AlGa2P3 [Imm2, No. 44], at p = 8 GPa by PET-MAD-S 1.6 (machine-learned potential) -> V/N 18.7 Å3/atom